DFT results

r²SCAN gives a hydrogen–carbon defect pair (H_i–C_Si) in 4H-SiC (4H polytype, charge 0, Cs symmetry, local vibrational mode: the 4th highest of 5, mostly of atoms other than the defect's H and C, in a phonon gap) a highest proportion of the mode's vibrational kinetic energy localised on any one of the 3 C neighbours 1.58 Å from the C of the defect of 0.57, a proportion of the vibrational mode's kinetic energy localised on the carbon of the defect of 0.05, a mode kinetic energy fraction on the 2nd largest contributor of the 3 C neighbors 1.58 Å from the defect's C of 0.04 and a proportion of the mode's vibrational kinetic energy localized on one C neighbor 1.58 Å from the C of the defect (3rd highest of 3 such neighbors) of 0.03. r²SCAN gives a tin–carbon defect pair (SnGa–CO) in beta-Ga2O3 (charge -1, at a 4-fold site of O and a 6-fold site of Ga, C1 symmetry, local vibrational mode: the only one, mainly a stretch of Ga-C) a proportion of the vibrational mode's kinetic energy localised on the carbon of the defect of 0.89 and a kinetic energy fraction of the mode localized on a Ga neighbor at 1.87 Å from the defect C of 0.04. r²SCAN predicts that N on O's site next to a vacancy of O in α-Al2O3 [R-3c] (charge +1, C1 symmetry, local vibrational mode: the only one) has a proportion of the vibrational mode's kinetic energy localised on the nitrogen of the defect of 0.72, a squared amplitude of the normalised mass-weighted eigenvector on one Al atom at a distance of 1.84 Å from the defect N of 0.07, a squared amplitude of the normalised mass-weighted eigenvector on one Al atom at a distance of 1.86 Å from the defect N of 0.04 and an inclination to the c axis of the motion of the nitrogen atom in the defect of 47 °. r²SCAN predicts that B on Si's site next to interstitial Fe in diamond cubic Si [Fd-3m] (charge 0, C3v symmetry, local vibrational mode: the highest of 2 found about its light atoms) (remark: further local modes may be missing) has a proportion of the vibrational mode's kinetic energy localised on the boron of the defect of 0.85, a kinetic energy fraction of the mode localized on a Si neighbor at 2.08 Å from the defect B of 0.11 and an angle between ⟨111⟩ and the displacement of the defect B atom of 1 °. r²SCAN predicts that a native silicon interstitial (Si_i) in zincblende SiGe (an ordered alloy, charge +2, Td symmetry, local vibrational mode: the highest of 2 found about its light atoms, mostly of atoms other than the defect's Si, 3-fold degenerate) (remark: further local modes may be missing) has a highest proportion of the mode's vibrational kinetic energy localised on any one of the 4 Si neighbours 2.48 Å from the Si of the defect of 0.10, a mode kinetic energy fraction on the 2nd largest contributor of the 4 Si neighbors 2.48 Å from the defect's Si of 0.09, a proportion of the mode's vibrational kinetic energy localized on one Si neighbor 2.48 Å from the Si of the defect (3rd highest of 4 such neighbors) of 0.09, a fraction of the mode's kinetic energy on one Si atom 2.48 Å from the defect Si (4th largest among 4 such atoms) of 0.08 and a proportion of the vibrational mode's kinetic energy localised on the silicon of the defect of 0.08. r²SCAN predicts that a carbon–boron defect pair (CN–BSi) in beta-Si3N4 (charge +1, C1 symmetry, local vibrational mode: the 3rd highest of 3, in a phonon gap) has a proportion of the vibrational mode's kinetic energy localised on the carbon of the defect of 0.57, a squared amplitude of the normalised mass-weighted eigenvector on one N atom at a distance of 1.56 Å from the defect C of 0.20, a kinetic energy fraction of the mode localized on a Si neighbor at 1.89 Å from the defect C of 0.05, a kinetic energy fraction of the mode localized on a Si neighbor at 1.88 Å from the defect C of 0.03 and an inclination to the c axis of the motion of the carbon atom in the defect of 25 °. r²SCAN gives nitrogen in an interstitial position (N_i) in monoclinic HfO2 [#14] (charge 0, at a 3-fold site of O, C1 symmetry, local vibrational mode: the only one, mainly a stretch of O-N) a squared amplitude of the normalised mass-weighted eigenvector on one O atom at a distance of 1.40 Å from the defect N of 0.51 and a proportion of the vibrational mode's kinetic energy localised on the nitrogen of the defect of 0.48. r²SCAN gives an oxygen–tin defect pair (O_i–Sn_Si) in quartz (SiO2) [#154] (charge +2, C1 symmetry, local vibrational mode: the only one, mainly a stretch of O-O) a proportion of the vibrational mode's kinetic energy localised on the oxygen of the defect of 0.50, a fraction of the mode's kinetic energy on one O atom 1.23 Å from the defect O atom of 0.49 and an inclination to the c axis of the motion of the oxygen atom in the defect of 75 °. r²SCAN gives a hydrogen–vacancy defect pair (H_i–V_O) in zircon-type HfSiO4 (charge -3, C1 symmetry, local vibrational mode: the 2nd highest of 2) a proportion of the vibrational mode's kinetic energy localised on the hydrogen of the defect of 0.98 and an inclination to the c axis of the motion of the hydrogen atom in the defect of 66 °. r²SCAN predicts that a hydrogen–aluminum defect pair (H_i–Al_Ga) in GaN (charge -1, Cs symmetry, local vibrational mode: the 4th highest of 6, in a phonon gap) has a proportion of the vibrational mode's kinetic energy localised on the aluminum of the defect of 0.50, a squared amplitude of the normalised mass-weighted eigenvector on one N atom at a distance of 1.92 Å from the defect Al of 0.08, a fractional contribution to the mode kinetic energy from a Ga atom in the neighbourhood of the defect of 0.07, a kinetic energy fraction of the mode localized on a Ga neighbor at 1.83 Å from the defect H of 0.05, a squared amplitude of the normalised mass-weighted eigenvector on one N atom at a distance of 1.93 Å from the defect Al of 0.04 and an inclination to the c axis of the motion of the aluminum atom in the defect of 47 °. r²SCAN predicts that Y on Hf's site next to interstitial H in HfZrO4 [Pc] (polar orthorhombic phase, Hf and Zr in alternate (001) planes, charge -2, C1 symmetry, local vibrational mode: the 2nd highest of 3) has a proportion of the vibrational mode's kinetic energy localised on the hydrogen of the defect of 0.95. r²SCAN gives interstitial H next to interstitial H in cubic BAs [F-43m] (charge 0, C3v symmetry, local vibrational mode: the 4th highest of 6, 2-fold degenerate) (remark: the cell may be too small; may lie within the host's longitudinal optical band) a kinetic energy distribution (KED) fraction of the mode for the defect H nearest As of 0.26, a kinetic energy fraction of the mode localized on a B neighbor at 1.18 Å from the defect H of 0.25, a normalized kinetic energy distribution (KED) weight of the B atom contributing most to the mode out of 3 nearby of 0.10, a fraction of the mode's kinetic energy on a nearby B atom (2nd largest contribution among 3 such atoms) of 0.10 and a normalised kinetic energy distribution (KED) weight of the B atom contributing 3rd most to the mode out of 3 nearby of 0.10. r²SCAN gives a nitrogen–germanium defect pair (NO–GeZr) in monoclinic ZrO2 [#14] (charge +3, at a 3-fold site of O, C1 symmetry, local vibrational mode: the only one) a proportion of the vibrational mode's kinetic energy localised on the nitrogen of the defect of 0.55, a squared amplitude of the normalised mass-weighted eigenvector on one O atom at a distance of 1.40 Å from the defect N of 0.31 and a squared amplitude of the normalised mass-weighted eigenvector on one O atom at a distance of 1.44 Å from the defect N of 0.12.